Simulation summary

## NiPd4 (R-3m)
r2SCAN meta-GGA results
reflectivity at 450 nm: 65 %
reflectivity at 550 nm: 68 %
reflectivity at 633 nm: 71 %
reflectivity at 650 nm: 72 %

## ScAsSe (I4/mmm, No. 139)
r2SCAN meta-GGA results
wavelength of the dip in R(λ): 630 nm
reflectivity at the bottom of the spectral dip: 41 %

## Cs2TlIn3F12 (R-3m, No. 166)
r2SCAN meta-GGA results
hole eff. mass (ab plane): 8.8 m₀

## TlSrBr2Cl (Cmcm, No. 63)
r2SCAN+rVV10 results
principal EFG component Vzz at the Br site: -4.60 ×10²¹ V/m²
asymmetry parameter of the electric field gradient at Br: 0.14
magnitude of e²qQ/h at the Br site: 34.4 MHz
highest ν_NQR(Br): 17.2 MHz
principal EFG component Vzz at the Cl site: -0.94 ×10²¹ V/m²
asymmetry parameter of the electric field gradient at Cl: 0.12

## Ni2IrZnB (P4/mmm, No. 123)
r2SCAN meta-GGA results
absorptive part of the interband relative permittivity at 0.5 eV: 50
absorptive part of the interband relative permittivity at 0.75 eV: 48
absorptive part of the interband relative permittivity at 1 eV: 50
absorptive part of the interband relative permittivity at 1.25 eV: 39
absorptive part of the interband relative permittivity at 1.5 eV: 38
absorptive part of the interband relative permittivity at 2 eV: 21

## Ba2MgZnSb4 (I-4m2, No. 119)
HSE06 hybrid DFT results
calculated band gap: 0.00 eV

## CoMn2O4 (P1)
r2SCAN+U shifted to the HSE06 gap results
refractive index at 589 nm in a direction 35° from the a axis: 2.22
RI at 589 nm (16° from the c axis): 2.55
refractive index at 589 nm for light polarized at 39° to b: 2.69

## MnCr3(PO4)6 (P1)
r2SCAN+U results
Curie point Tc: 202 K
T_ord (mean field): 308 K
θCW: 180 K
magnon energy bandwidth: 232 meV
spin-wave stiffness constant D: 289 meV Å²
exchange stiffness: 2.0 pJ/m